DFT results

| Formula | Space group | Case | Functional | Surface energy [J/m2] |
|---|---|---|---|---|
| triclinic WTe₃O₁₂ | #2 | (001) facet | r2SCAN | 1.2 |
| tetragonal YHf₂Ir₂ | #139 | (001) facet | r2SCAN | 1.6 |